Within r2SCAN, the (0001) surface of LaTiSbO6 (P-31c) (ending in half a plane of La over 3 O) is found to have a surface energy of 1.2 J/m2.
The (100) surface of GeSi64 (P-43m) (ending in Si (out of 8 Si) over 8 Si, 8 Si and 8 Si) was studied in r2SCAN, where its work function equals 4.8 eV.
The (0001) surface of B6As (R-3m) (ending in 3 B over As) was studied in r2SCAN, where its surface energy equals 2.7 J/m2.
The carbon–fluorine complex (C(Si)–F(i)) in 4H-silicon carbide was studied in r2SCAN (remark: the host may rearrange around C_Si–F_i(0); C_Si–F_i can rearrange into a lower defect), where its metastable transition level above valence band (0/-1) equals 1.01 eV.
Within r2SCAN with HSE06 band edges, N on S's site in YMgInS4 (Imma) (site 8i at 0.24 0.25 0.01, in the growth that favours it most) (remark: further charges may be stable) is found to have a formation energy with Fermi level in mid gap of 2.79 eV.
The (001) surface of LaAu2Si2 (I4/mmm) (ending in Si over La) was studied in r2SCAN, where its work function equals 4.8 eV.
Within HSE06, Ag on Zn's site next to Na on Zn's site in zinc-blende ZnS (F-43m) (remark: the host may rearrange around Ag_Zn–Na_Zn(+1)) is found to have a binding energy (positive if they attract) (Fermi level at the valence band's top) of 1.01 eV.
F3InSn (Cmc21, #36) was studied in r2SCAN+rVV10, where its computed least direct gap equals 2.68 eV and its computed band gap with spin-orbit coupling equals 2.56 eV.